Computed values

compound	space group	system	theory	remark	result
MnZn$_{12}$	Im$\bar{3}$, no. 204	-	PET-OMat-S (machine-learned potential)	-	polycrystalline shear modulus in the Voigt-Reuss-Hill approximation 14.40 GPa; Hill-averaged Young's modulus 40.49 GPa; C$_{11}$ 83.79 GPa; C$_{12}$ 65.47 GPa; C$_{44}$ 19.51 GPa; Poisson's ratio from the Hill-averaged bulk and shear moduli 0.406
BiCuO$_{2}$	R$\bar{3}$m, no. 166	-	GAM	-	computed minimum vertical band gap 1.476 eV
MgCd3Hf4N8	C2	-	WC	-	effective mass of electrons 0.52 m_0
ordered Ti$_{2}$In$_{0.5}$Ga$_{0.5}$	C2/m, no. 12	-	GGA-PBEsol	-	E$_{form}$ -0.28 eV atom⁻¹
BaPbUCoO$_{6}$	I$\bar{4}$m2, no. 119	-	HSE	doubtful: the run may have ended in a false, metastable or unconverged electronic or spin state	net magnetic moment μ 0.10 μB/atom
Cu$_{2}$Ag$_{3}$Sn	Cmmm, no. 65	-	GGA-PBEsol	-	lowest optical phonon frequency at Γ (imaginary shown as negative) 76.77 cm-1
KNaLiAg$_{3}$P$_{2}$	R3m, no. 160	on the lattice of KNaLiAu3P2	r²SCAN	doubtful	reflectivity R(λ = 589 nm) 39.13 %; 589 nm extinction coefficient 1.306
GaAlB$_{2}$P$_{4}$	P3m1, no. 156	-	PET-MAD-S 1.6 (machine-learned potential)	-	lowest optical phonon frequency at Γ (imaginary shown as negative) 84.85 cm-1
Zr$_{4}$BN$_{3}$	Pm$\bar{3}$m, no. 221	at 2 GPa	DFT-LDA	-	computed E$_{g}$ 0.00 eV
Bi2Te3O10	C2/c	-0.75% biaxial strain in the (001) plane	MACE-MPA-0 (machine-learned potential)	doubtful: it relaxed to a cell whose proportions differ from the given one's by over 8%	V/N 17.4 Å^3/atom
RbKSrCr2O8	R3m	+4.5% biaxial strain in the (0001) plane	GGA-PBEsol	-	E$_{strain}$ 12.69 meV/atom; mean in-plane stress (negative in compression) 2.757 GPa
La$_{2}$Pd$_{4}$Ga$_{3}$Si	P$\bar{4}$m2, no. 115	-	SevenNet-0 (machine-learned potential)	-	E$_{form}$ -0.84 eV atom⁻¹